{"compound": "potassium hydrosulfide", "space_group": "Cmcm, orthorhombic", "system": "phosphorus at the sulfur position, 1 in 8", "method": "DFT (PBEsol)", "net spin moment of the cell [μB]": 1, "largest spin moment on one atom [μB]": 0.285}
{"compound": "CsLiMnTe2", "space_group": "I-4m2, tetragonal", "system": "neutral native manganese interstitial, 45-atom cell", "method": "AM05", "remark": "not the ground state", "net spin moment of the cell [μB]": 48, "largest spin moment on one atom [μB]": 4.575}
{"compound": "InAl5P6", "space_group": "C222, orthorhombic", "system": "neutral vacant aluminum site (site 3 of 3), 24-atom cell", "method": "DFT (r2SCAN)", "remark": "doubtful: the moment doesn't fit the electron count, so bands are partly filled on this k-mesh", "net spin moment of the cell [μB]": 1.667, "largest spin moment on one atom [μB]": 0.251}
{"compound": "IGZO", "space_group": "R3m, rhombohedral", "system": "niobium at the zinc position, 1 in 4", "method": "DFT (LDA)", "remark": "doubtful: the moment doesn't fit the electron count, so bands are partly filled on this k-mesh", "net spin moment of the cell [μB]": 1.73, "largest spin moment on one atom [μB]": 1.201}
{"compound": "strontium orthostannate", "space_group": "P42/ncm, tetragonal", "system": "rhenium at the tin position, 1 in 4", "method": "AM05", "net spin moment of the cell [μB]": 3.002, "largest spin moment on one atom [μB]": 2.226}
{"compound": "Sn4Ge4S3Se5", "space_group": "Pm, monoclinic", "system": "antimony at the selenium position (site 4 of 5), 1 in 10", "method": "DFT (r2SCAN)", "remark": "doubtful", "net spin moment of the cell [μB]": 0.001, "largest spin moment on one atom [μB]": 0.000}
{"compound": "InSiTe3", "space_group": "P-31m, trigonal", "system": "cobalt at the tellurium position, 1 in 18", "method": "DFT (LDA)", "net spin moment of the cell [μB]": 0.982, "largest spin moment on one atom [μB]": 1.025}
{"compound": "hexagonal GaTe", "space_group": "P63/mmc", "system": "Co substituting for Te, 1 in 16", "method": "r²SCAN+rVV10", "net spin moment of the cell [μB]": 1.005, "largest spin moment on one atom [μB]": 1.732}
{"compound": "ScAuO3", "space_group": "Cmmm, orthorhombic", "system": "neutral vacant scandium site, 30-atom cell", "method": "DFT (PBEsol)", "remark": "doubtful: the moment doesn't fit the electron count, so bands are partly filled on this k-mesh", "net spin moment of the cell [μB]": 2.74, "largest spin moment on one atom [μB]": 0.402}
{"compound": "AlVO4", "space_group": "P2/c", "system": "Mg substituting for Al, 1 in 4", "method": "PBEsol+SOC", "net spin moment of the cell [μB]": 1, "largest spin moment on one atom [μB]": 0.364, "largest orbital moment on one atom, in size [μB]": 0.002}
{"compound": "baddeleyite-type titanium dioxide", "space_group": "P21/c, monoclinic", "system": "manganese at the titanium position, 1 in 8", "method": "r²SCAN+rVV10", "net spin moment of the cell [μB]": 3, "largest spin moment on one atom [μB]": 2.597}
{"compound": "1T-hafnium disulfide", "system": "iridium at the hafnium position, 1 in 9", "method": "DFT (PBEsol)", "net spin moment of the cell [μB]": 0.999, "largest spin moment on one atom [μB]": 0.318}
{"compound": "silver aluminate", "space_group": "P63/mmc, hexagonal", "system": "nickel at the silver position, 1 in 8", "method": "DFT (r2SCAN)", "net spin moment of the cell [μB]": 1.006, "largest spin moment on one atom [μB]": 0.814}
{"compound": "CdSnPSb", "space_group": "I212121, orthorhombic", "system": "vanadium at the tin position, 1 in 8", "method": "r²SCAN+rVV10", "net spin moment of the cell [μB]": 1.021, "largest spin moment on one atom [μB]": 1.549}
{"compound": "CuInTe2", "space_group": "I-42d", "system": "Co substituting for Cu, 1 in 8", "method": "BLYP", "remark": "doubtful: the moment doesn't fit the electron count, so bands are partly filled on this k-mesh", "net spin moment of the cell [μB]": 2.253, "largest spin moment on one atom [μB]": 1.752}
{"compound": "copper aluminate", "space_group": "I41/amd, tetragonal", "system": "zinc at the copper position, 1 in 4", "method": "hybrid DFT (HSE06)", "net spin moment of the cell [μB]": 3, "largest spin moment on one atom [μB]": 0.821}